First-principles data

F substituting for O (site 2 of 4) in JBW-type SiO₂ (sublattice concentration 1/24) was studied in DFT (PBEsol) (remark: doubtful: the cell's symmetry or starting geometry may have kept it from a lower structure), where its largest spin moment on one atom equals 0.138 μB.
Within r2SCAN meta-GGA, a neutral Cr-on-Ti antisite (site 2 of 2) in Ti4VCrN6 [C2/m] (24-atom cell) (remark: doubtful) is found to have a mean outward shift of the defect site's first shell of neighbours of -0.021 Å and a largest shift of a host atom of 0.075 Å.